Calculated properties

Q: What does r2SCAN+U give for Zn4Mn5Te3O18 (C2/c, No. 15)?
A: The electron effective mass m* is 0.33 m₀.

Q: What does r2SCAN+U give for cesium titanium fluoride (Cs3TiF6) (Immm, No. 71)?
A: The electron effective mass m* is 8.80 m₀.

Q: What does r2SCAN+rVV10 give for HfP2S8 (P-4n2, No. 118)?
A: The electron effective mass m* is 2.30 m₀.

Q: What does r2SCAN+rVV10 give for rubidium cerium palladium sulfide (Rb2CePd3S6) (Fmmm, No. 69)?
A: The electron effective mass m* is 12.00 m₀.

Task: estimate the r2SCAN+U+rVV10 result for K2MnGeCl6 (P-1, No. 2).
Answer: electron effective mass m* 0.82 m₀

Q: What does r2SCAN+rVV10 give for 3R-TaSe2?
A: The electron effective mass m* is 2.00 m₀.

Q: What does r2SCAN+U give for V2O3F (Amm2)?
A: The electron effective mass m* is 4.10 m₀.

Task: estimate the r²SCAN result for Lu2MoO6 (I41/acd).
Answer: electron effective mass m* 5.50 m₀